Calculated properties

According to r2SCAN ΔSCF on r2SCAN+rVV10 geometries, a surface Mo atom (bonded to O and 10 Mo, and to N of the adsorbate; 1.0 Å below the adsorbate-free surface's top heavy atom) beside intact adsorbed SiMe2(NMe2)2 on Mo(110), with half a layer of O in threefold hollows (2×1) (coverage 0.89 per nm²) (remark: its lab check passed, but had no case like this) has a Mo 3d5/2 core-level binding energy (CLBE, Fermi-level reference, aligned to one measured peak) of 228.11 eV, a binding energy offset of the molybdenum 3d5/2 photoemission peak from the substrate's own peak of 0.21 eV, a Mo 3d5/2 XPS shift due to initial-state effects, measured from the substrate's own peak of 0.38 eV and a ΔBE_final(Mo 3d5/2) vs. substrate peak of -0.17 eV.